Simulation summary

a wurtzite-phase Zn0.67Mg0.33O (0001) layer between two grounded N-terminated TiN (111) contacts (monodomain ordered-alloy ferroelectric (zigzag minority-cation chains) 8 cation layers thick, B1 TiN constrained to its in-plane lattice, abrupt interfaces) was studied in RPBE on r²SCAN+rVV10 geometries (remark: not checked against measurements; the electrode is strained by up to 6.1%; an electrode reconstructed; a band edge is near the Fermi level in r2SCAN+rVV10, so carriers may spill into the film), where its E⊥ in the film (normal to the film plane, negative if opposing P) equals 4.0 MV/cm.
Within r²SCAN+rVV10, a polar Pca2_1 Hf0.5Zr0.5O2(001) slab between the (110) faces of two tungsten electrodes shorted together (8 cation planes thick, ordered alloy, bcc W strained to fit the film, abrupt single-domain model, polarization counted from cubic fluorite, with 1/2 O removed for each outermost cation at its top interface, polarized toward the top interface) (remark: not checked against measurements) is found to have an E⊥ in the film (normal to the film plane, negative if opposing P) of -2.6 MV/cm.
a shorted capacitor of polar (Pca21) Hf0.5Zr0.5O2 (111) between Ru(0001) electrodes (6 cation planes thick, ordered alloy, hcp Ru strained to fit the film, abrupt single-domain model, polarization counted from cubic fluorite, with 1/2 O removed and 1/2 F added for each outermost cation at its top interface, polarized toward the top interface) was studied in RPBE on r²SCAN+rVV10 geometries (remark: not checked against measurements), where its E⊥ in the film (normal to the film plane, negative if opposing P) equals 0.7 MV/cm.
a shorted capacitor of polar (Pca21) Hf0.5Zr0.5O2 (001) between Ti-ended TiN(111) electrodes (8 cation planes thick, ordered alloy, rock-salt TiN strained to fit the film, abrupt single-domain model, polarization counted from cubic fluorite, with 1/2 N added for each outermost cation at its top interface, polarized toward the top interface) was studied in LDA on r²SCAN+rVV10 geometries (remark: not checked against measurements; a band edge is near the Fermi level in r2SCAN+rVV10, so carriers may spill into the film), where its E⊥ in the film (normal to the film plane, negative if opposing P) equals -2.1 MV/cm.